{"formula": "As on the Ga site near the interface of Al2O3 on As-terminated GaAs(001)", "case": "distance 2.5 Å into GaAs from interface 2, As-terminated (001) lower face of GaAs meeting Al2O3, site coordinated by 4 As", "xc": "TASK", "remark": "one site in one model; the same calculation in HSE06 missed its lab check", "effective U for charge state +1 [eV]": -0.15}
{"formula": "near-interface O interstitial in the m-HfO2(001)/a-SiO2 stack", "case": "2.1 Å into the monoclinic HfO2 from interface 1, bonded to 1 O at charge +2, bonded to 1 Hf + 2 Si at charge -2", "xc": "HISS", "remark": "one site in one model; includes a wider rearrangement of the stack; the defect moves or rebonds away from this site; not converged with the cell's size; the same calculation in HSE06 missed its lab check", "effective U for charge state -1 [eV]": -0.79}
{"formula": "H_i close to the Si(111)–Si3N4 boundary", "case": "1.3 Å from interface 2 in a-Si3N4, bonded to 1 N for q = +1 and to 1 N for q = -1", "xc": "HISS", "remark": "one site in one model; its rebonding leaves an atom further out short of a bond; the H stays a proton, with its electrons on the stack's own atoms; not converged with the cell's size; the same calculation in HSE06 missed its lab check", "effective U for charge state 0 [eV]": 0.16}
{"formula": "O vacancy near the interface of SiO2 with the polar basal-plane faces of 4H-SiC, model 3", "case": "d = 1.1 Å into a-SiO2 from interface 1, 4H-SiC(0001) Si face / a-SiO2, 2 Si nearest neighbors", "xc": "hybrid DFT (HSE06)", "remark": "one site in one model; this method missed its lab check", "effective U for charge state +1 [eV]": -0.26, "effective U for charge state 0 [eV]": 3.02}
{"formula": "Sn on Zn's site near the interface of amorphous Al2O3 on amorphous InGaZn4O7", "case": "0.3 Å into the amorphous Al2O3 from interface 2, at a site bonded to 3 O", "xc": "HISS", "remark": "one site in one model; the same calculation in HSE06 missed its lab check", "effective U for charge state +1 [eV]": -0.50}
{"formula": "Al2O3/Al0.25Ga0.75N(0001) interface with a nearby aluminum vacancy", "case": "Al0.25Ga0.75N side of interface 2, the N-face (000-1) of Al0.25Ga0.75N facing Al2O3, 4.1 Å in, 4 N neighbours", "xc": "TASK", "remark": "one site in one model; the same calculation in HSE06 missed its lab check", "effective U for charge state -1 [eV]": 0.51, "effective U for charge state -2 [eV]": 0.45}
{"formula": "H_i close to the Ge(001)–SiO2 boundary", "case": "1.0 Å from interface 2 in a-SiO2, bonded to 1 O for q = +1 and to 1 Ge for q = -1", "xc": "HISS", "remark": "one site in one model; its rebonding leaves an atom further out short of a bond; the H stays a proton, with its electrons on the stack's own atoms; its depth differs with its charge; the same calculation in HSE06 missed its lab check", "effective U for charge state 0 [eV]": -0.57}
{"formula": "interstitial Si near the interface of SiO2 on Si3N4", "case": "2.4 Å into the amorphous Si3N4 from interface 1, bonded to 2 N + 1 O + 1 Si at charge +2, bonded to 2 N + 1 Si at charge -2", "xc": "TASK", "remark": "one site in one model; includes a wider rearrangement of the stack; the defect moves or rebonds away from this site; its depth differs with its charge; the same calculation in HSE06 missed its lab check", "effective U for charge state 0 [eV]": 1.73, "effective U for charge state -1 [eV]": 0.11}
{"formula": "H_i close to the Si(110)–SiO2 boundary", "case": "1.3 Å from interface 1 in a-SiO2, bonded to 2 Si for q = +1 and to 1 Si for q = -1", "xc": "TASK", "remark": "one site in one model; its rebonding leaves an atom further out short of a bond; its depth differs with its charge; the same calculation in HSE06 missed its lab check", "effective U for charge state 0 [eV]": -0.15}
{"formula": "W_Hf near the amorphous HfO2/WS2 monolayer heterointerface", "case": "2.2 Å deep in the a-HfO2 layer measured from interface 1, bonded to 7 O", "xc": "HSE06+D3(BJ)", "remark": "one site in one model; the defect moves or rebonds away from this site; this method missed its lab check", "effective U for charge state -1 [eV]": 0.90}
{"formula": "H_i close to the Ge(110)–GeO2 boundary", "case": "4.8 Å from interface 2 in a-GeO2, bonded to 1 O for q = +1 and to 1 O for q = -1", "xc": "TASK", "remark": "one site in one model; the H stays a proton, with its electrons on the stack's own atoms; its depth differs with its charge; the same calculation in HSE06 missed its lab check", "effective U for charge state 0 [eV]": -0.58}
{"formula": "interstitial O near the interface of amorphous La2O3 on amorphous SiO2", "case": "3.2 Å into the amorphous La2O3 from interface 1, bonded to 4 La + 1 O at charge +2, bonded to 4 La at charge -2", "xc": "hybrid DFT (HSE06)", "remark": "one site in one model; includes a wider rearrangement of the stack; the defect moves or rebonds away from this site; not converged with the cell's size; its depth differs with its charge; this method missed its lab check", "effective U for charge state 0 [eV]": 0.92, "effective U for charge state -1 [eV]": -1.11}
{"formula": "amorphous gallium zinc oxide (2:1 Ga:Zn) with one O replaced by N", "case": "on a host O site, original nearest neighbours Ga (1.82 Å), Ga (1.95 Å) and Zn (1.98 Å)", "xc": "HSE06 (relaxed in HSE06)", "remark": "a learned potential made the glass; not checked against measurements, and a related check on crystals missed; one site in one model", "effective U of the defect [eV]": 0.22}
{"formula": "W on Hf's site near the interface of amorphous HfO2 on monolayer WSe2", "case": "2.7 Å into the amorphous HfO2 from interface 1, at a site bonded to 7 O", "xc": "TASK", "remark": "one site in one model; includes a wider rearrangement of the stack; not converged with the cell's size; the same calculation in HSE06 missed its lab check", "effective U for charge state 0 [eV]": 0.80, "effective U for charge state -1 [eV]": -0.19}
{"formula": "an O vacancy near the interface of Al2O3 on In-terminated InP(001)", "case": "3.3 Å into the amorphous Al2O3 from interface 2, the lower cation-terminated (001) face of InP against Al2O3, at a site bonded to 3 Al", "xc": "hybrid DFT (HSE06)", "remark": "one site in one model; a nearby site is lower; a lower state of another sort isn't counted; includes a wider rearrangement of the stack; a lower structure may be missing; this method missed its lab check", "effective U for charge state +1 [eV]": -1.18}
{"formula": "near-interfacial O vacancy in the am-Al2O3/ZnO(11-20) heterostructure", "case": "d = 2.3 Å from interface 1 into ZnO, NN: 4 Zn", "xc": "hybrid DFT (HSE06)", "remark": "one site in one model; this method missed its lab check", "effective U for charge state +1 [eV]": -0.53}